First-principles data

According to DFT-PBE, a neutral vacant molybdenum site (Va_{Mo}) in A15 Mo3Al (space group Pm-3n) (in the molybdenum-rich limit, using a cell of 32 atoms) (remark: doubtful: it includes the strain energy of another functional's geometry) has an energy of formation of 3.23 eV.

According to PET-OMat-S (machine-learned potential), a neutral vacant silicon site (Va_{Si}) in CoNi3Si8 (space group Pm-3m) (supercell size: 24 atoms, reference: pure elements) has an energy of formation of 1.48 eV.

At the DFT-PBEsol level, neutral carbon at an interstitial site (C_{i}) in WC-type niobium mononitride (in the niobium-rich limit, using a cell of 36 atoms) shows an energy of formation of 5.29 eV.

At the PBE+D3(BJ) level, a neutral Te vacancy (site 2 of 2) in Mo2SSeTe2 (space group P3m1) (24-atom cell, from the pure elements) shows an energy of formation of 2.53 eV.

According to DFT-PBEsol, a neutral O interstitial in Ti2GaC MAX phase (space group P63/mmc) (32-atom cell, from the pure elements) has an energy of formation of -2.76 eV.

At the DFT-r2SCAN level, a neutral vacant lead site (Va_{Pb}) in Li3Pb (space group Fm-3m) (in the lead-rich limit, using a cell of 32 atoms) shows an energy of formation of 1.61 eV.

According to DFT-PBE, a neutral vacant boron site (Va_{B}) in Ta3B2 (space group P4/mbm) (in the boron-rich limit, using a cell of 30 atoms) has an energy of formation of 3.32 eV.

According to DFT-PBEsol, a neutral antimony-on-indium antisite (Sb_{In}) (next to 1 As and 3 Sb) in In2AsSb (space group P3m1) (supercell size: 36 atoms, reference: pure elements) (remark: doubtful) has an energy of formation of 1.31 eV.

At the DFT-PBEsol level, a neutral zirconium-on-hafnium antisite (Zr_{Hf}) in HfZrO4 (HZO) (space group Pmn2_1) (supercell size: 24 atoms, reference: pure elements) shows an energy of formation of 0.37 eV.

According to DFT (LDA), a neutral vacant aluminum site (Va_{Al}) in Sc3AlN4 (space group R-3m) (supercell size: 32 atoms, reference: pure elements) (remark: doubtful: it includes the strain energy of another functional's geometry) has an energy of formation of 8.44 eV.

According to DFT (LDA), a neutral aluminum interstitial (Al_{i}) in Al5BP6 (space group Cm) (supercell size: 36 atoms, reference: pure elements) (remark: doubtful: it includes the strain energy of another functional's geometry) has an energy of formation of 1.20 eV.

At the SevenNet-0 (machine-learned potential) level, a neutral nitrogen-on-aluminum antisite (N_{Al}) in a sheet of AlN (aluminum nitride) (in the aluminum-rich limit, using a cell of 32 atoms) shows an energy of formation of 9.23 eV.

According to MACE-MPA-0+D3(BJ) (machine-learned potential), a neutral cadmium interstitial (Cd_{i}) in Cd3MgS2Se2 (space group Cmm2) (supercell size: 32 atoms, reference: pure elements) has an energy of formation of 2.11 eV.

According to PET-MAD-S 1.6 (machine-learned potential), a neutral Sb vacancy (next to 4 Ga) in InGa2AsSb2 (space group P3m1) (24-atom cell, from the pure elements) has an energy of formation of 3.32 eV.

At the PET-OMat-S (machine-learned potential) level, neutral hydrogen at an interstitial site (H_{i}) in La5Sb3 (space group P6_3/mcm) (in the lanthanum-rich limit, using a cell of 32 atoms) shows an energy of formation of -0.72 eV.

At the SevenNet-0 (machine-learned potential) level, a neutral phosphorus-on-gold antisite (P_{Au}) (next to 2 As and 1 P) in Sr4Au4AsPBi2 (space group Imm2) (supercell size: 24 atoms, reference: pure elements) shows an energy of formation of 0.71 eV.